Within DFT (LDA), BeCdHgTe3 (Cm) is found to have a computed bandgap energy of 0.5 eV.
Within DFT-HSE06, CaZn5Te6 (P-31m) is found to have a DOS near E_F (about ±0.4 eV) of 0.300 states/eV per atom and a maximum zone-centre phonon frequency ω_max of the modelled cell of 224.7 cm-1.
MnNiGa (P63/mmc) was studied in PET-OMat-S (machine-learned potential) (remark: without LO-TO splitting), where its highest Γ-point phonon frequency equals 278 cm-1.
Within HLE16, PbTa2O6 (lead metatantalate) (P4/mmm) (+2.25% axial strain in the [001] direction) is found to have a computed lowest direct bandgap of 2.371 eV.